DFT results

crystal; symmetry; theory; density of states within about 0.2 eV of the Fermi level [states/eV per atom]
Mg6Zn2BN; P4/mmm; PBE+D3; 0.420